Calculated properties

nine-layer rhombohedral BaRuO₃
functional: revTPSS
Ru spin magnetic moment ms: 0.72 Bohr magnetons

B2 RuGa in Pm-3m
functional: SCAN
Ru spin magnetic moment ms: 0.00 Bohr magnetons

rutile-type RuO₂
functional: LAK
Ru spin magnetic moment ms: 0.96 Bohr magnetons

layered perovskite Sr2RuO4 in I4/mmm
functional: PBEsol
Ru spin magnetic moment ms: 0.00 Bohr magnetons